First-principles data

WC gives orthorhombic PtPdSi2 (Pmn2_1) (on the lattice of PtNiSi2) a density of states within about 0.2 eV of the Fermi energy of 0.223 states/eV per atom.
revPBE gives rhombohedral Cr2AlNbSe6 (R3) (+1.5% biaxial strain in the (0001) plane, other dimensions held) a density of states within about 0.2 eV of the Fermi energy of 0.292 states/eV per atom, a degree of spin polarisation around EF of -74.94 % and a largest local magnetic moment (spin contribution) of 2.598 μB.
DFT-PBEsol predicts that orthorhombic TiMo2 (Fmmm) has a density of states within about 0.2 eV of the Fermi energy of 1.035 states/eV per atom and an average Fermi velocity of 4.672 10⁵ m/s.
DFT-PBEsol predicts that NiAs-type CrTe has a density of states within about 0.2 eV of the Fermi energy of 0.730 states/eV per atom, an average Fermi velocity of 3.656 10⁵ m/s, a degree of spin polarisation around EF of 42.45 % and a largest local magnetic moment (spin contribution) of 2.984 μB. Experiment gives it an ordered moment of 2.45 μB (NiAs type, for Cr).
DFT-PBEsol predicts that trigonal HfZrTiN3 (P3m1) (+2.4% uniaxial strain along [11-20], other dimensions held) has a density of states within about 0.2 eV of the Fermi energy of 0.352 states/eV per atom, an energy difference ΔE with respect to the unstrained lattice of 8.824 meV/atom and a longitudinal stress in uniaxial tension (+) or compression (−) of 10.87 GPa.
DFT-PBE predicts that Ba2Ni2OS2F2 (I4/mmm) has a density of states within about 0.2 eV of the Fermi energy of 0.534 states/eV per atom, a degree of spin polarisation around EF of 40.66 % and a largest local magnetic moment (spin contribution) of 0.677 μB.
r²SCAN+SOC gives HfVN2 (P-6m2) a density of states within about 0.2 eV of the Fermi energy of 0.664 states/eV per atom and an average Fermi velocity of 3.594 10⁵ m/s.
DFT (LDA) gives RhAl2 (Fm-3m) a density of states within about 0.2 eV of the Fermi energy of 0.472 states/eV per atom and an average Fermi velocity of 8.081 10⁵ m/s.
DFT (LDA) predicts that orthorhombic WPtSi (Cmcm) has a density of states within about 0.2 eV of the Fermi energy of 0.610 states/eV per atom.
DFT (LDA) predicts that a 2D slab of HfVSe4 has a density of states within about 0.2 eV of the Fermi energy of 0.554 states/eV per atom, a degree of spin polarisation around EF of 52.78 % and a largest local magnetic moment (spin contribution) of 0.889 μB.
PBE+D3(BJ) gives Mo2ReS6 (Cm) a density of states within about 0.2 eV of the Fermi energy of 0.487 states/eV per atom.
DFT-PBE gives trigonal Ga2InN2As (P3m1) (at 6 GPa) a density of states within about 0.2 eV of the Fermi energy of 0.172 states/eV per atom.